Calculated properties

nickel monoaluminide in No. 221, substrate-free layer, 1.21 nm thick, parallel to the (110) plane, 6-atomic-layer-thick film | PBEsol on rescaled r2SCAN geometries (remark: this method missed its lab check on elements' work functions) | work function Φ: 4.85 eV